| formula | space group | system | functional | remark | result | measured |
|---|---|---|---|---|---|---|
| VO | Pmmn | - | r2SCAN+U | - | highest phonon frequency ω_max 613 cm⁻¹; frequency of the uppermost LO branch as q → 0 613 cm⁻¹; average phonon frequency 347 cm⁻¹; first-moment Debye temperature 667 K; largest phonon band gap 51 cm⁻¹; ZPE 64.6 meV/atom | VO (Fm-3m): Debye temperature 614 K |
| GeAsSe | C2/m | at 600 K | r2SCAN+rVV10 | - | median vg (heat carriers, highest-κ direction) 2.0 km/s; median lifetime of heat-carrying phonons along the direction of highest thermal conductivity 5.6 ps | - |
| cubic UNiBa2O6 | Fm-3m, cubic | at 300 K | r2SCAN+U | - | median free path of the heat carriers 8.9 nm; median vg (heat carriers) 2.6 km/s; median lifetime of the phonons responsible for heat conduction 5.0 ps | - |
| ZnAlCrS4 | Imma | - | r2SCAN | - | highest phonon frequency ω_max 441 cm⁻¹; frequency of the uppermost LO branch as q → 0 432 cm⁻¹; average phonon frequency 257 cm⁻¹; first-moment Debye temperature 492 K; largest phonon band gap 0 cm⁻¹; ZPE 47.7 meV/atom | - |
| monoclinic ZnCu2SiTeSe3 | Cm, monoclinic | - | r2SCAN | - | average on-site force constant of Cu 68 N/m; average on-site force constant of Zn 82 N/m; average on-site force constant of Si 201 N/m; average on-site force constant of Te 149 N/m; average on-site force constant of Se 142 N/m | - |
| tetragonal CuNaSe | P4/nmm, tetragonal | - | HSE06 | - | high-frequency dielectric constant 6.15; refractive index (RI) 2.48; linear birefringence 0.177; normal-incidence reflectivity from ε∞ 0.181; optical polarizability 8.46 Å³ per formula unit | - |
| trigonal MnZnSrF6 | P312, trigonal | - | r2SCAN+U | - | Sr RMS displacement per axis at 0 K 0.043 angstrom; Zn RMS displacement per axis at 0 K 0.045 angstrom; Mn RMS displacement per axis at 0 K 0.047 angstrom; F RMS displacement per axis at 0 K 0.069 angstrom | - |
| rhombohedral Ba7GaB6O18 | R-3, rhombohedral | - | r2SCAN | - | Ba RMS displacement per axis at 298 K 0.103 angstrom; Ga RMS displacement per axis at 298 K 0.083 angstrom; B RMS displacement per axis at 298 K 0.091 angstrom; O RMS displacement per axis at 298 K 0.109 angstrom | - |
| BaYMn2O5 | P4/nmm | - | r2SCAN+U | may be too low, without LO-TO splitting | highest phonon frequency ω_max 597 cm⁻¹ | - |
| trigonal CdMg2O3 | P-3m1, trigonal | - | r2SCAN | - | mean vibrational wavenumber of the Mg sublattice 320 cm⁻¹; mean vibrational wavenumber of the Cd sublattice 143 cm⁻¹; mean vibrational wavenumber of the O sublattice 401 cm⁻¹ | - |
| tetragonal Ta5Se2 | I4/mmm, tetragonal | - | r2SCAN | - | plasma frequency 3.6 eV; RMS Fermi speed 0.37 ×10⁶ m/s; ħω_ln 11 meV; Allen–Dynes root-mean-square phonon frequency ω2 14 meV; product λ⟨ω²⟩ of electron-phonon coupling strength and mean-square phonon energy 160 meV²; energy below which phonons contribute 50% of the EPC constant λ 11 meV | - |
| tetragonal CaBaSi | P4/nmm, tetragonal | - | r2SCAN | - | average phonon frequency 140 cm⁻¹; first-moment Debye temperature 269 K; largest phonon band gap 0 cm⁻¹; ZPE 26.1 meV/atom; specific heat at constant volume at 298 K 0.348 J/g·K | - |